Calculated properties

formula	system	functional	remark	log10 of the equilibrium fractional coverage by the intact molecule, ignoring reactions (250 °C)
a-SiO₂ with an OH site density of 4.1 sites/nm²	tetrakis(dimethylamido)hafnium adsorbed on a full inhibitor layer of tris(dimethylamino)(methyl)silane (bound by SiMe(NMe2)3 + H* → SiC5H15N2* + C2H7N; 1.4 per nm²), less one molecule per cell,, 1.45 nm² cell, gas at 10 Pa	transition-state theory on optB88-vdW//r²SCAN+rVV10	not checked against measurements; one patch of a glass that a learned potential made; the slab has a lower form; with estimated vibrations	-1.0